Simulation summary

Crystal & Symmetry & Functional & Calculated bandgap [eV] & measured \\
\hline
InP3O9 & Cc & DFT (PBE) & 4.37 & InP3O9 (phase not stated): band gap = 5.6 eV \\